Calculated properties

the aqueous redox pair [Cu(C₅H₇O₂)₂(H₂O)₂] / [Cu(C₅H₇O₂)₂]⁻ + 2 H₂O (ligand, in any protonation state: acetylacetonate) was studied in LC-ωPBE-D3(BJ)/SMD//B3LYP-D4 with no outer waters and a literature proton hydration energy (remark: the same calculation in ωB97M-V/SMD missed its lab check; the method's mean absolute error on like measurements is 0.44 V), where its standard-state reduction potential referenced to SHE equals -0.19 V.
gaseous WF5(NCO) (name: pentafluoro(isocyanato)tungsten) was studied in G0W0@ωB97X-D3(BJ)//ωB97X-D3(BJ) (remark: not checked against measurements), where its negative of the energy of occupied level 1 relative to vacuum, counted from the highest, degenerate levels grouped equals 12.6 eV, its negative of the energy of occupied level 2 relative to vacuum, counted from the highest, degenerate levels grouped equals 15.2 eV, its negative of the energy of occupied level 3 relative to vacuum, counted from the highest, degenerate levels grouped equals 15.8 eV, its negative of the energy of occupied level 4 relative to vacuum, counted from the highest, degenerate levels grouped equals 16.4 eV, its negative of the energy of occupied level 5 relative to vacuum, counted from the highest, degenerate levels grouped equals 16.8 eV and its negative of the energy of occupied level 6 relative to vacuum, counted from the highest, degenerate levels grouped equals 17.1 eV.
As_Si-Zr_Si in α-quartz SiO₂ (net magnetization 1 μB (q = 0), 0 μB (q = -1)) was studied in HISS (remark: one charge is never the lowest (negative U); such barriers missed their lab check, and real ones can be far lower), where its classical thermal barrier for electron capture from the 1D configuration-coordinate model, starting charge state 0 equals 0.70 eV, its activation barrier for capture of an electron at charge 0, Marcus model equals 0.74 eV and its non-radiative hole-capture barrier by Marcus theory, starting from charge state -1 equals 0.56 eV.
Within r2SCAN, Cᵢ-Va_Rh in orthorhombic Rh₂Si (Pnma) (Rh vacancy (4c, nearest neighbour Si at 2.47 Å)) is found to have a relaxation volume in a 192-site supercell of 5.3 Å3, a minimum interatomic distance between the defect atom and Si of 1.86 angstrom, a separation between the C defect and the vacancy center of 2.00 angstrom and a Bader net charge of the carbon atom forming the defect of -1.11 e.
Within G0W0@ωB97X-D3(BJ)//ωB97X-D3(BJ), gaseous [NbF5]2 (name: niobium pentafluoride dimer) (remark: not checked against measurements) is found to have a negative of the energy of occupied level 7 relative to vacuum, counted from the highest, degenerate levels grouped of 17.7 eV, a negative of the energy of occupied level 8 relative to vacuum, counted from the highest, degenerate levels grouped of 18.2 eV, a negative of the energy of occupied level 9 relative to vacuum, counted from the highest, degenerate levels grouped of 18.3 eV, a negative of the energy of occupied level 10 relative to vacuum, counted from the highest, degenerate levels grouped of 18.8 eV, a negative of the energy of occupied level 11 relative to vacuum, counted from the highest, degenerate levels grouped of 19.3 eV and a negative of the energy of occupied level 12 relative to vacuum, counted from the highest, degenerate levels grouped of 36.1 eV.
Within r2SCAN+rVV10, (001)-oriented polar orthorhombic Hf₀.₅Zr₀.₅O₂ (space group Pca2_1) between short-circuited oxygen-terminated RuO₂(100) electrodes (8 cation planes thick, ordered alloy, rutile RuO2 strained to fit the film, abrupt single-domain model, polarization counted from cubic fluorite, with 1 O added for each outermost cation at its top interface, polarized toward the top interface) (remark: not checked against measurements; carriers spilled into the film in r2SCAN+rVV10, so barriers and fields reflect a pinned band edge, not the interface; sensitive to spin in the reference capacitor; the reference film became distorted at an interface) is found to have a Φn(top interface) − Φn(stoichiometric top interface) of 3.02 eV.
An ordered monolayer of the carboxylic acid C7H6O2 (R-COOH → RCOO* + ½ H2, R = phenyl) on bare Ta(110) (3.72 molecules per nm², 2 per cell) was studied in r2SCAN+rVV10 on rev-vdW-DF2 geometries (remark: not checked against measurements; a carboxylate has bent over, and binds through its carbon too), where its average reaction energy per adsorbate (uncoated surface and gas as reference, negative = favourable) equals -4.10 eV.
Within rev-vdW-DF2, loss of a C atom from CH₃C* to the Al-terminated Ni₂Al₃(10-11) surface, leaving CH₃* + C* is found to have a d(C–C) at the saddle point for the bond being cleaved of 2.23 angstrom, a TS imaginary mode frequency with a frozen slab (absolute value) of 483 cm⁻¹, a Bader charge on the adsorbate in the transition state (net) of -2.73 e and a ZPE correction to the forward barrier of -0.10 eV.
Within HSE06 ΔSCF on r2SCAN geometries, an In atom (neighbours O at 2.08, 2.14, 2.17, 2.17, 2.24 and 2.29 Å; nearest metal Ga at 3.23 Å; 2.13 Å from the defect) at an O vacancy (charge +2; the missing O was bonded to 3 In; nearest metals In at 1.8 Å, In at 2.1 Å, In at 2.5 Å, In at 3.3 Å and Ga at 3.3 Å) in amorphous InGaO_x (In/Ga = 2/1) (remark: not checked against measurements; a learned potential made the glass; includes a lasting rearrangement of the glass; without the cell's charged background, about 0.2 eV higher per unit of positive charge) is found to have an In 3d core-level binding energy shift relative to the In average in the defect-free film of -0.48 eV.
the gas-phase dissociative electron attachment e⁻ + V(NtBu)Br3 → VBr3 + NtBu⁻ was studied in PBE0-D3(BJ)//ωB97X-D3(BJ) (remark: not checked against measurements; the double hybrid and the other functionals disagree), where its thermochemical reaction threshold ΔE(0 K) equals 3.48 eV.
Within r2SCAN, an In atom (with a share of the trapped electrons; neighbours O at 2.10, 2.13, 2.21 and 2.22 Å; nearest metal Zn at 3.00 Å; 1.62 Å from the defect) at an O vacancy (charge 0; the missing O was bonded to 2 In and 2 Zn; nearest metals In at 1.6 Å, In at 1.8 Å, Zn at 2.3 Å, Zn at 2.5 Å and Zn at 3.2 Å) in amorphous In-Ga-Zn-O (In:Ga:Zn = 3:1:1) (remark: not checked against measurements; a learned potential made the glass; includes a lasting rearrangement of the glass; with the core hole its sign may differ) is found to have a ΔEB(In 1s, initial state) with respect to the pristine-film In average of 0.19 eV and an initial-state ΔBE(In 1s) vs. the same atom without the defect of 0.69 eV.
the reaction CF3C(O)CO* → CC(CF3)O* + O* on Ir(100) was studied in r2SCAN+rVV10//rev-vdW-DF2 (remark: not checked against measurements), where its reaction energy at infinite separation of the adsorbed species equals -0.03 eV.
Within harmonic transition-state theory on rev-vdW-DF2, the reaction MoCp2Cl2* → MoCpCl2* + (Cp)* on Mo(110) precovered with 3.4 C2H5 per nm² (in-plane cell area 1.75 nm²) (remark: this method missed its lab check on clean surfaces' barriers; an adsorbed state may be short-lived; it may split as it lands; only an estimate, as no saddle converged; may be too fast, as any rise to the separated fragments isn't counted) is found to have a decadic logarithm of the forward rate coefficient in s⁻¹ at 200 °C of 4.3, a decadic logarithm of the forward rate coefficient in s⁻¹ at 300 °C of 6.0 and a decadic logarithm of the forward rate coefficient in s⁻¹ at 400 °C of 7.2.
a bilayer of α-In2Se3-type In2Te3 (fourfold side up) on α-In2Se3-type In2Te3 (fourfold side down) midway between AbBcA BaCcB and AbBcA CbAaC stacking (stacking sequence read from the bottom up, capital letters denote anions) was studied in LDA (remark: not checked against measurements; a layer's own planes slip at some shifts, so it may keep its form only by symmetry), where its E_tot − E_tot(AbBcA BaCcB stacking) equals 37.76 meV per unit cell and its spacing of the atomic planes bounding the van der Waals gap equals 3.007 angstrom.
Within r2SCAN, vacancy-assisted sodium migration in hexagonal NbSi₂ (P6₂22) (substitutional on the Si site, paired with V_Si) is found to have a QTAIM (Bader) net atomic charge of Na at the saddle point of 0.72 e, a magnetic moment of Na at the transition state of 0 μ_B, a defect relaxation volume in the saddle-point configuration of 8.4 Å3, a shortest Na-Si interatomic distance at the saddle point of 2.62 angstrom and a shortest Na-Nb interatomic distance at the saddle point of 2.75 angstrom.
Within r2SCAN, Cl_O-Si_Al in alpha-Al₂O₃ (R-3c) (charge state 0, C1 symmetry) is found to have a mean separation of the defect's silicon atom from 3 neighbouring oxygen atoms of 1.727 angstrom and a net μ_spin of 0 μ_B.
Within r2SCAN, a Zn atom (bonded to 4 O; 2.53 Å from the defect) at an O vacancy holding two H (charge +2; as one H on metal and a hydroxyl; the missing O was bonded to 2 In, 1 Ga and 1 Zn; nearest metals In at 2.2 Å, Zn at 2.2 Å, In at 2.3 Å, Ga at 2.3 Å and In at 3.4 Å) in amorphous In-Ga-Zn-O (In:Ga:Zn = 5:1:3) (remark: such values missed their lab check; a learned potential made the glass) is found to have a C_Q (e²qQ/h) of ⁶⁷Zn of 24.9 MHz and an EFG tensor asymmetry of 0.73.
Within r2SCAN molecular dynamics, one impact of a neutral 50 eV Ar atom on clean TiN(100) surface (impact along the surface normal, aimed at 0.1 Å from the centre of the broadest gap between the top-lying atoms, b = 1.40 Å and b = 1.58 Å relative to two top N atoms, slab at 0 K) (remark: one trajectory, not a mean) is found to have a maximum depth d_max of Ar below the topmost host atom (negative above it) of 1.17 angstrom, a smallest projectile–N internuclear distance during the collision of 1.75 angstrom, a smallest projectile–Ti internuclear distance during the collision of 1.65 angstrom, a largest kinetic energy acquired by a recoiling Ti atom of the target of 7.82 eV and a largest kinetic energy acquired by a recoiling N atom of the target of 3.75 eV.
Within r2SCAN+rVV10, the reaction Si-O + H2S → Si-SH + H-O of one molecule with one Si-O bond in organosilicate glass (SiCOH) with one methyl group to each Si (modelled as Si22C22O33H66) (at one 1.65 Å bond picked for a low product, with the attacked Si bonded to 3 O and 1 C, and the leaving O to 2 Si at an angle of 128° to the bond, at the transition state) (remark: the glass is a bond-switching model) is found to have an interatomic distance from the attacked Si center to the leaving-group O of 2.12 angstrom, a distance between the attacked Si and the S of the molecule of 2.40 angstrom, an internuclear distance r from the transferred H to the S of the attacking molecule of 1.95 angstrom and an O···H distance (leaving atom to transferred atom) of 1.01 angstrom.
An O atom (neighbours Zn at 1.91 Å (which has 4 O), Zn at 1.92 Å (4 O), Zn at 1.92 Å (4 O), Zn at 2.10 Å (4 O); 2.66 Å from the defect) at an O vacancy with one H 2.9 Å away (charge -1; as H on metal; the missing O was bonded to 4 Zn; the metals nearest to the vacant site are Zn at 1.5 Å, Zn at 1.6 Å, Zn at 1.8 Å, Zn at 2.3 Å and Zn at 3.2 Å) in amorphous InZnO_x (In/Zn = 1/2) was studied in LAK ΔSCF on r2SCAN geometries (remark: not checked against measurements; a learned potential made the glass; it may ionize in a larger cell; metals trap two of the electrons, and in HSE06 such forms are almost never as stable as charge +1; without the cell's charged background, about 0.2 eV higher per unit of positive charge), where its O 1s core-level binding energy shift relative to the O average in the defect-free film equals -0.33 eV.
Within r2SCAN+rVV10, the etch step *Al + *NH + HCl(g) + H2O(g) → *Al-Cl + *NH-H + H2O(g) (HCl splitting its H-Cl bond over Al and NH, with H2O as the proton's relay) on (10-10) surface of AlN with one NH₂ bonded to each outermost aluminum atom and one H to each outermost nitrogen atom (simulation cell of 0.93 nm²) is found to have a ZPE contribution to the overall reaction energy (reactants and products both separated) of 0.17 eV.
Sc_Mg-Ti_Mg in periclase (MgO) (charge 0, spin 3/2, about C2v symmetry, nucleus: O with 6 Mg at 2.08 to 2.11 Å, 4.7 Å from the atom with the most spin, mean of 2 alike) was studied in r2SCAN on HSE06 geometries (remark: in a test radical the isotropic part was over 25% off the all-electron value), where its ¹⁷O A_iso equals -0.59 MHz and its ¹⁷O dipolar hyperfine coupling T (A∥ = a_iso + 2T) equals -0.13 MHz.
Within RPBE//rev-vdW-DF2, the reaction Ti(C6H6)2* → Ti(C6H6)* + C6H6* on Si-terminated C54-TiSi2(111) precovered with 8.8 Si per nm² (1.82 nm² cell) (remark: the search may have missed a lower arrangement of the layer; DFT didn't follow the whole path) is found to have an energy barrier for the surface reaction from the adsorbed initial state of 0.37 eV and a transition-state energy referenced to the vapour-phase reactant of -0.16 eV.
CHCHCCHCHCHC* → CCHCHCHC* + C₂H₂* on Pt(111) was studied in harmonic transition-state theory on optB88-vdW//rev-vdW-DF2 (remark: the same calculation in rev-vdW-DF2 missed its lab check on barriers), where its decadic logarithm of the forward rate coefficient in s⁻¹ at 200 °C equals 0.7, its decadic logarithm of the forward rate coefficient in s⁻¹ at 300 °C equals 3.1, its decadic logarithm of the forward rate coefficient in s⁻¹ at 400 °C equals 4.7 and its base-10 logarithm of the per-site reverse rate constant in s⁻¹ at 300 °C and unit coverages equals 0.3.